compound & space group & system & theory & remark & result \\
\hline
Au₂RhY & #123 & - & r2SCAN-L & - & density of states within about 0.4 eV of the Fermi level 0.195 states/eV per atom \\
Y₆PAs₅ & #12 & neutral arsenic monovacancy (site 2 of 3), 36-atom supercell, elemental reference states & r²SCAN & - & formation energy 3.70 eV \\
InNi₂La (11-20) & #166 & thickness t = 8.8 Å & r²SCAN & - & mean distance to the nearest neighbour 2.569 Å; distance between the film's outermost nuclei 6.969 Å; shortest distance between two atoms 2.502 Å \\
NbSc₂B₆ & #191 & neutral boron monovacancy, 27 atoms/cell & r²SCAN & - & density of states within about 0.4 eV of the Fermi level 0.261 states/eV per atom \\
Pt4Pd3 & Immm & (100) surface, 6.9 Å film & MACE-MPA-0 (machine-learned potential) & - & surface energy 1.87 J/m² \\
Ba₃Ge₄ & #65 & neutral germanium monovacancy (site 1 of 4), 28 atoms/cell & HSE06 & - & calculated widest gap near the Fermi level 0.341 eV; calculated gap between filled and empty levels 0.341 eV \\
Nb2CN & P3m1 & (11-20) surface, 7.7 Å film & HISS & - & density of states within about 0.2 eV of the Fermi level 0.311 states/eV per atom \\
Co₁₆RuFe₃Zr₄ & #215 & - & SOGGA11 & doubtful: it includes the strain energy of another functional's geometry & formation energy -0.18 eV per atom \\
Hf2ZrIrN & Cmcm & (110) surface, 12.4 Å film & r²SCAN & - & mean distance to the nearest neighbour 2.307 Å; distance between the film's outermost nuclei 11.43 Å; shortest distance between two atoms 2.078 Å \\
CuCo₅ (11-20) & #187 & thickness t = 4.9 Å & PBEsol & - & density of states within about 0.2 eV of the Fermi level 1.120 states/eV per atom; spin polarisation near the Fermi level -68.69 %; largest spin moment on one atom 1.903 μB \\
Ni₃Ba & #194 & - & PBEsol & without LO-TO splitting & highest zone-center phonon 273 cm⁻¹ \\
In4Fe3RuGa4 & Imm2 & - & PBEsol & - & formation energy 0.12 eV per atom \\